Computed values

Ba$_2$Se$_3$S in Pc; DFT-LDA; calculated band gap 0.63 eV